DFT results

According to DFT-PBE, an As-on-Se substitution (As$_\text{Se}$) in AgTlSe in Pnma (1 in 8) has an energy of substitution of 1.32 eV.

According to DFT-PBEsol, Hf$_2$ZrTiO$_8$ in Cmm2 has a calculated largest E$_g$ near the Fermi energy of 2.411 eV and a calculated energy gap between occupied and unoccupied states of 2.411 eV.